First-principles data

According to r2SCAN+rVV10, pseudomorphic Au/Nb(100) has an equibiaxial mismatch strain εxx = εyy relative to the film's own fcc (100) (tensile > 0) of 13.6 % and a biaxial misfit strain relative to bcc (100) at equal atomic volume (tensile positive) of 1.2 %.
At the r2SCAN+rVV10 level, an epitaxial V film lattice-matched in plane to the bare TiN(100) substrate shows a biaxial misfit strain relative to the film's own bcc (100) plane (tensile positive) of 0.4 %.
At the r2SCAN+rVV10 level, pseudomorphic Ni/Rh(111) shows an equibiaxial mismatch strain εxx = εyy relative to the film's own fcc (111) (tensile > 0) of 9.3 %.
At the r2SCAN+rVV10 level, pseudomorphic Ta/Au(100) shows a biaxial misfit strain relative to the film's own bcc (100) plane (tensile positive) of -12.0 % and a coherency strain relative to fcc (100) with the same volume per atom (tensile positive) of -1.2 %.
According to r2SCAN+rVV10, pseudomorphic Ag/Pt(100) has an equibiaxial mismatch strain εxx = εyy relative to the film's own fcc (100) (tensile > 0) of -3.7 %.
At the r2SCAN+rVV10 level, an epitaxial V film lattice-matched in plane to the bare ZrN(100) substrate shows a biaxial misfit strain relative to the film's own bcc (100) plane (tensile positive) of 8.8 %.
At the r2SCAN+rVV10 level, pseudomorphic Pd/Ru(0001) shows an equibiaxial mismatch strain εxx = εyy relative to the film's own fcc (111) (tensile > 0) of -2.0 %.
According to r2SCAN+rVV10, pseudomorphic Pd/Ag(111) has an equibiaxial mismatch strain εxx = εyy relative to the film's own fcc (111) (tensile > 0) of 4.8 %.